Simulation summary

Compound & Symmetry & System & Functional & Remark & Result \\
\hline
AuHfN & R-3m & copper-for-gold substitution, 1 in 8 & hybrid DFT (HSE06) & - & substitution energy 0.9 eV \\
U2Pt2In & P4/mbm & (100) surface, 3.8 Å film & PBEsol+D3(BJ)-ATM & not the ground state & surface energy 2.3 J/m2 \\
CuNiYLa & F-43m & - & MS1 & - & density of states within about 0.2 eV of the Fermi level 0.723 states/eV per atom; mean Fermi velocity 4.257 10⁵ m/s \\
Au3Al2 & R-3m & neutral Au interstitial, 35-atom cell & SOGGA & - & density of states within about 0.4 eV of the Fermi level 0.319 states/eV per atom \\
MnMgP & P4/nmm & (1 0 0)-oriented surface, 7.4 Å film & HSEsol & doubtful: it includes the strain energy of another functional's geometry & surface energy 1.0 J/m2 \\
Ag2SrLi2P2 & R-3m & (10-11)-oriented surface, 11.0 Å film & DFT (r2SCAN) & - & ionization potential 3.6 eV \\
Ti3Se & Cmcm & (0 1 0)-oriented surface, 14.1 Å film & DFT (PBEsol) & - & work function 3.9 eV \\
ordered Sc0.75Ga0.25N & Pmmm & - & rVV10 & - & calculated widest gap near the Fermi level 0.413 eV; calculated gap between filled and empty levels 0.413 eV \\
L10 VIr & P4/mmm & Ni substituting for Ir, 1 in 16 & DFT (r2SCAN) & - & density of states within about 0.4 eV of the Fermi level 0.985 states/eV per atom \\
Zn3Se2Te & P3m1 & chlorine-for-selenium substitution (site 1 of 2), 1 in 8 & DFT (LDA) & doubtful: it includes the strain energy of another functional's geometry & substitution energy 0.9 eV \\
Al6Mn & Cmcm & - & PBEsol+DMFT & - & largest lasting moment of a d shell in the paramagnet 0.242 μB; largest instantaneous moment of a d shell 1.886 μB; mass enhancement of the quasiparticles 1.208 \\
Rb4SeTe & R-3m & - & DFT (PBEsol) & - & lowest optical phonon at the zone centre (negative if imaginary) 35.62 cm⁻¹; mean electronic relative permittivity 3.479; long-wavelength refractive index (mean over directions) 1.865 \\
Cd4ZnSeTe4 & R3m & (11-20) surface, 6.7 Å film & DFT (PBEsol) & - & calculated smallest direct gap 1.490 eV \\
CrSb3S8 & R-3m & neutral sulfur vacancy (next to 3 Sb), 24-atom cell, from the pure elements & r²SCAN+rVV10 & doubtful: it includes the strain energy of another functional's geometry & formation energy 1.1 eV \\
Al3CrLa2 & P63/mmc & - & DFT (r2SCAN) & - & lattice constant a 5.842 Å; lattice constant c 9.148 Å \\
Zn4Mg4S7Se & Pm & neutral zinc vacancy (site 3 of 4), 32-atom cell, from the pure elements & r²SCAN+D4 & - & formation energy 4.6 eV \\